DFT results

When a surface Ir atom (bonded to 9 Ir, and to Se of the adsorbate; 0.1 Å above the adsorbate-free surface's top heavy atom; one of 2 alike) beside reacted H2Se (split into Se (on Ir) and 2 × H (on Ir)) on bare Ir(111) (coverage 0.98 per nm²) is calculated with r2SCAN ΔSCF on r2SCAN+rVV10 geometries (remark: its lab check passed, but had no case like this; other products may be lower), the BE(Ir 4f7/2) relative to the Fermi edge with single-line experimental calibration is 60.52 eV, the Ir 4f7/2 relative binding energy (substrate line set to zero) is -0.29 eV, the initial-state contribution to the substrate-referenced iridium 4f7/2 binding-energy shift is -0.34 eV and the Ir 4f7/2 final-state shift vs. the substrate line is 0.05 eV.